When Rb2PbSi2O7 (C2/c) is calculated with DFT-r2SCAN, the 3p orbital population per Si atom (occupied states) is 0.9, the Si 3p-band center vs. VBM (occupied states) is -3.79 eV, the 2p orbital population per O atom (occupied states) is 5.1 and the O 2p-band center vs. VBM (occupied states) is -2.05 eV.